monoclinic hafnia, Ir in an interstitial position, net spin 1 μB at charge 0 and 0 μB at charge -1, in a metastable form at charge 0 by r2SCAN (remark: one charge is never the lowest (negative U); the carrier changes its orbital on the way; such barriers missed their lab check, and real ones can be far lower) -> classical capture barrier from the configuration-coordinate curves (electron capture at charge 0) 0.23 eV, Marcus capture barrier (electron capture at charge 0) 0.24 eV
4H-silicon carbide, W dopant on a Si site, on the quasi-cubic site of Si, net spin 1 μB at charge +1 and 2 μB at charge 0 by HSE06 (remark: such barriers missed their lab check, and real ones can be far lower) -> classical capture barrier from the configuration-coordinate curves (electron capture at charge +1) 1.27 eV, Marcus capture barrier (electron capture at charge +1) 0.95 eV, Marcus capture barrier (hole capture at charge 0) 1.41 eV